Computed values

- B3F12Fe (P63/m): r2SCAN+U+rVV10 shear modulus G 15.9 GPa, tensile modulus 40.0 GPa, Poisson's coefficient ν 0.26, theoretical density 2.96 g cm⁻³, bulk modulus (K) 16.8 GPa, universal anisotropy 6.4
- InLa2O6Sc (P21/c): r²SCAN shear modulus G 73.9 GPa, tensile modulus 193 GPa, Poisson's coefficient ν 0.30, theoretical density 6.47 g cm⁻³, bulk modulus (K) 163 GPa, universal anisotropy 0.06